Crystal  Symmetry  System  Functional  Remark  Result
SiBr adsorbed on Si-terminated TiSi(210) (axes b < c < a)  -  -  rev-vdW-DF2  some starts fell apart, so it may be short-lived  shortest bond from adsorbate Si to surface Si 2.39 Å; shortest bond from adsorbate Si to surface Ti 2.58 Å; shortest bond from adsorbate Br to surface Ti 2.59 Å; Si-Br bond length within the adsorbate 2.43 Å
gas-phase reaction Ti(OEt)4 + H2S → Ti(OEt)3(SH) + EtOH  -  -  ωB97M-V//PBE0-D3(BJ)  not checked against measurements; the saddle lies below the separated products; the barrier from the reactants' complex may be much higher  activation enthalpy at 298 K (one step, from separated reactants) 27.1 kJ/mol; Gibbs energy of activation at 298 K and 1 bar (one step, from separated reactants) 79 kJ/mol; Gibbs energy of activation at 500 K and 1 bar (one step, from separated reactants) 113 kJ/mol; Gibbs energy of activation at 700 K and 1 bar (one step, from separated reactants) 147 kJ/mol
pseudomorphic Ti on Fe(100)  -  -  rev-vdW-DF2  the same calculation in r2SCAN+rVV10 missed its lab check on wetting; the program warned about an electronic state  energy per atom to add monolayer 2 from the unstrained bulk metal 0.02 eV; energy per atom to add monolayer 3 from the unstrained bulk metal 0.08 eV
α-cristobalite SiO2(101) with a single-silanol density of 4.9 nm⁻²  -  reaction O-H* + SiH3(NMe2) → O-SiH3* + HNMe2 (first ligand exchange), 1.63 nm² cell  RPBE//r²SCAN+rVV10  not checked against measurements  adsorption energy before reaction (negative if bound) -0.15 eV; reaction energy (from the separated reactants to the separated products) -0.56 eV; reaction energy (from the separated reactants to the separated products, at the best site found) -0.52 eV; reaction energy (from the separated reactants to the adsorbed products, before desorption) -0.41 eV; desorption energy of the gaseous product -0.14 eV
4H-SiC  P63mc, #186  Ag interstitial (Ag_i), net spin 1 μB at charge 0 and 0 μB at charge -1, in a metastable form at charge -1  HISS + one-dimensional multiphonon theory with HSE06 coupling  one charge is never the lowest (negative U); such values missed their lab check badly, and real capture can be far faster  direct multiphonon capture cross-section at 300 K (electron capture at charge 0) 6.3e-15 cm²
dissociative electron attachment to gas-phase B(CF3) giving B⁻ + CF3  -  -  r²SCAN-D4//ωB97X-D3(BJ)  not checked against measurements  thermochemical threshold energy at 0 K 2.47 eV
ZnO:Si (P6₃mc) with [Si] = 5.9×10²⁰ cm⁻³ (1.39% of Zn sites)  -  periodic array of neutral dopants, at the undoped r2SCAN lattice, no spin-orbit coupling  TASK on r²SCAN geometries  the same calculation in HSE06 missed its lab check  rise of the absorption edge (undoped host with as many electrons in rigid bands) 1.281 eV; optical effective mass (undoped host with as many electrons in rigid bands) 0.460 m_e; unscreened plasma energy (undoped host with as many electrons in rigid bands) 1.88 eV
CH2NH* → CHNH* + H* step on the Si-terminated PtSi(011) slab (axes b < a < c)  -  -  rev-vdW-DF2  this method missed its lab check  activation barrier from the adsorbed reactant 1.14 eV; energy of the transition state relative to the gas-phase reactant -0.88 eV
aqueous conversion of [Cu(C3H2O4)2(H2O)]²⁻ (square pyramidal, doublet, ligand bound by 4 carboxyl O) to [Cu(C3H2O4)2(H2O)2]²⁻ (square pyramidal, doublet, ligand bound by 3 carboxyl O)  -  balanced by liquid water; ligand, in any protonation state: malonate  PBE0-D3(BJ)/SMD//B3LYP-D4 with no outer waters  not checked against measurements  standard Gibbs energy change at 25 °C 21.3 kJ/mol
bare Cu(111) slab  -  reaction Hf(OtBu)4 → C16H35HfO4* + H* (by C-H scission; Hf(OtBu)4 = tetrakis(tert-butoxo)hafnium) at a full inhibitor layer of acetylacetone (enol) (bound by Hacac → C5H7O2* + ½ H2; 2.7 per nm²), less one molecule per cell,, 1.48 nm² cell, gas at 10 Pa  transition-state theory on optB88-vdW//r²SCAN+rVV10  not checked against measurements; the inhibitors move aside, over an unknown barrier; with estimated vibrations  log10 of the rate constant of the reaction from the adsorbed state in s⁻¹ (250 °C) -1.9
MoO2I2 adsorbed on Si-terminated Mo3Si(110)  -  -  rev-vdW-DF2  -  zero-point energy change on adsorption 0.02 eV; net Bader charge on the adsorbate -2.49 e; work function change on adsorption (one adsorbate per 1.35 nm²) 0.27 eV; highest harmonic wavenumber of the adsorbate 619 cm-1
Σ9 (111)/(-1-15)[1-10] asymmetric tilt grain boundary in CsCl-type NiAl  -  -  GGA-PBEsol  not checked against measurements  work of separation 3.87 J/m²
AlN(10-10) with adsorbed NH2 (one per top Al) and H (one per top N)  -  reaction N-H* + N-Hf(NH2)3* → (N)2Hf(NH2)2* + NH3 (condensation; following N-H* + HfCl4 → N-HfCl3* + HCl and then N-HfCl3* + NH3 → N-HfCl2(NH2)* + HCl and then N-HfCl2(NH2)* + NH3 → N-HfCl(NH2)2* + HCl and then N-HfCl(NH2)2* + NH3 → N-Hf(NH2)3* + HCl; the grafted Hf is bonded to one NH and one NH2 of the surface), 0.93 nm² cell  RPBE//r²SCAN+rVV10  not checked against measurements  activation barrier 0.62 eV; reverse barrier (from the adsorbed products) 0.30 eV; overall barrier (largest rise from any state to a later one, desorption included) 0.94 eV
C in the Σ = 5 (310) symmetric tilt boundary of fcc Ir, tilt axis [001]  -  interstitial, 1.07 solute atoms per nm²  r²SCAN  -  shortest C-Ir distance 2.01 Å; Bader charge of the C solute -0.59 e; expansion normal to the boundary, relative to the clean one 0.06 Å
Si dangling bond with two Si and one O back bonds near the Si(001)/SiO2 interface  -  1.2 Å into the Si from interface 1, total charge 0, reaction: Si• + H2 → Si-H + H  r²SCAN + harmonic transition-state theory  one path at one site in one model; the released atom ends up bonded, not free; only H's modes are counted; no tunnelling; the same calculation in HSE06 missed its lab check  kinetic isotope effect on the forward rate, hydrogen over deuterium (at 125 °C) 5.1; kinetic isotope effect on the forward rate, hydrogen over deuterium (at 400 °C) 3.0; kinetic isotope effect on the reverse rate, hydrogen over deuterium (at 125 °C) 4.2; kinetic isotope effect on the reverse rate, hydrogen over deuterium (at 400 °C) 2.3
amorphous HfO2 with an initial OH coverage of 6.7 nm⁻², after substitution of 1.7 OH/nm² by F  -  1.20 nm² cell  HSE06//r²SCAN+rVV10  one patch of a glass that a learned potential made  shift of the vacuum level from the unmodified surface (against the potential deep in the slab) 0.48 eV
gaseous Al(SiH3)Cl⁺  -  singlet, cation of: chloro(silyl)aluminium  ωB97X-D3(BJ)  -  zero-point energy 0.729 eV; lowest harmonic wavenumber 99 cm-1; highest harmonic wavenumber 2320 cm-1
a-InGaZnO (In:Ga:Zn = 1:4:1)  -  O atom (bonded to 3 Ga; 2.76 Å from the defect) at an O vacancy holding one H (charge +1; as H on metal; the missing O was bonded to 1 In and 2 Ga; nearest metals Ga at 1.7 Å, Ga at 1.9 Å, In at 2.2 Å, Ga at 3.4 Å and In at 3.4 Å)  HSE06 on r²SCAN geometries  such values missed their lab check; a learned potential made the glass  quadrupole coupling C_Q of ¹⁷O 5.95 MHz
first intermediate in the aqueous cleavage of the Hf-O bond of Hf(OH)3-OSi(OH)3 (a cluster model of a silicate of Hf) by H3PO4  -  3 further explicit waters, etchant at 1 mol/L, a path on which the metal first binds the new group; at this point: with the bond whole and a new group other than water on the metal  B3LYP-D4/C-PCM  -  Hf-O distance (bond to the leaving group) 1.988 Å
bilayer of α-In2Se3 (fourfold side down) on α-In2Se3 (fourfold side up) with its upper layer shifted 5/12 of the cell's long diagonal from AcBbA AbBcA stacking  -  under a vertical pressure of 2 GPa, sites lettered from the bottom, anions in capitals, AcBbA BcCaB is at 1/3  r²SCAN+rVV10  not checked against measurements; a layer's own planes slip at some shifts, so it may keep its form only by symmetry  energy (enthalpy) relative to AcBbA BcCaB stacking 15.25 meV per unit cell; interlayer spacing between the facing atomic planes 2.851 Å; electrostatic potential step (vacuum above minus below) 23.1 mV
Ta2O5 in the amorphous state  -  reaction Ta-O + NH3 → Ta-NH2 + H-O of one molecule with one Ta-O bond, at one 2.04 Å bond picked for a low transition state, with the attacked Ta bonded to 6 O, and the leaving O to 2 Ta at an angle of 110° to the bond  transition-state theory on r²SCAN+rVV10  not checked against measurements; a learned potential made the glass; other bonds change too; includes the molecule's move from another atom, where it may react more easily; the attacked bond doesn't fully break; no tunnelling or back reaction  log10 of the prefactor in s⁻¹ (including the zero-point term, 25 °C) 14.3; log10 of the prefactor in s⁻¹ (including the zero-point term, 400 °C) 13.8; log10 of the prefactor in s⁻¹ (including the zero-point term, 900 °C) 13.7
amorphous Al2O3 with 7.2 OH per nm²  -  N atom (bonded to N and C, and to Al of the surface) of intact adsorbed benzotriazole, coverage 0.90 per nm²  r²SCAN ΔSCF on r²SCAN+rVV10 geometries  its lab check passed, but had no case like this; one small patch, and a learned potential made the glass; the surface is metastable, as it has a lower form  core-level N 1s binding energy (from the vacuum level of the adsorbate-free surface, calibrated to one measured line) 405.46 eV
Al(111) (clean surface)  -  C atom (in C8H10O2Ru; bonded to 2 H, C and Ru; one of 2 alike) of the adsorbed product of the step Ru(dmbd)(CO)3 → Ru(dmbd)(CO)2* + CO* (dmbd = 2,3-dimethylbutadiene), coverage 0.91 per nm²  PBEsol ΔSCF on r²SCAN+rVV10 geometries  its lab check passed, but had no case like this; the product may have lower forms  core-level C 1s binding energy (from the Fermi level, calibrated to one measured line) 284.30 eV
the reactant complex of the gas-phase ligand exchange WOCl4 + SiH3N(CH3)2 → WO(N(CH3)2)Cl3 + SiH3Cl  -  singlet  ωB97X-D3(BJ)  -  Si-Cl distance (bond that the reaction forms) 3.14 Å; Si-Cl Mayer bond order (bond that the reaction forms) 0.07